{"formula": "(001)-oriented polar orthorhombic HfO2 (space group Pca2_1) between short-circuited nitrogen-terminated TiN(111) electrodes", "case": "8 cation planes thick, rock-salt TiN strained to fit the film, abrupt single-domain model, polarization counted from cubic fluorite, at the interface that the polarization points toward", "xc": "r2SCAN+rVV10", "remark": "not checked against measurements; an electrode reconstructed; the film reconstructed here", "areal density of Hf(film)–Ti(electrode) contacts [per nm²]": 22.9, "d_min(Hf_film–Ti_electrode) [Å]": 3.11, "mean contact distance d(Hf_film–Ti_electrode) [Å]": 3.51}